DFT results

| formula | symmetry | system | functional | result |
|---|---|---|---|---|
| Ta3ZrN4 | P-6m2 | - | r²SCAN | density of states within about 0.2 eV of the Fermi energy 0.263 states/eV per atom |
| PtAu3 | Pmmm | - | LDA (VWN) | density of states within about 0.2 eV of the Fermi energy 0.385 states/eV per atom; Fermi velocity averaged over the Fermi surface 7.430 10⁵ m/s |
| Mn3Pb | P6_3/mmc | - | PBEsol+SOC | density of states within about 0.2 eV of the Fermi energy 1.040 states/eV per atom; max. atomic spin moment m_s 3.538 μB; maximum absolute local orbital moment 0.020 μB |
| LaMg2Zn2 | I4/mmm | - | MS2 | density of states within about 0.2 eV of the Fermi energy 0.851 states/eV per atom |
| Sc4PdNi2Cu | R-3m | [0001], [1-100] shear strain component = +3% | r²SCAN | density of states within about 0.2 eV of the Fermi energy 0.628 states/eV per atom; E_strain 2.273 meV atom⁻¹; stress in shear 1.444 GPa |
| MgYCu3Ag | R3m | - | r2SCAN-L | density of states within about 0.2 eV of the Fermi energy 0.457 states/eV per atom |
| Co2FeSn | P4/mmm | - | PBEsol | density of states within about 0.2 eV of the Fermi energy 0.897 states/eV per atom; Fermi velocity averaged over the Fermi surface 2.469 10⁵ m/s; spin polarization near the Fermi level -55.41 %; arithmetic mean of the Voigt and Reuss shear moduli 64.25 GPa; E_Hill 171.5 GPa; elastic stiffness coefficient c11 271.2 GPa |
| TaSi2C3 | P3m1 | with the lattice vectors of TiSi2C3 | PBEsol | density of states within about 0.2 eV of the Fermi energy 0.388 states/eV per atom |